a LuBi3O6(100) slab (P21/c, monoclinic) was studied in DFT (r2SCAN), where its specific surface energy equals 0.45 J m-2.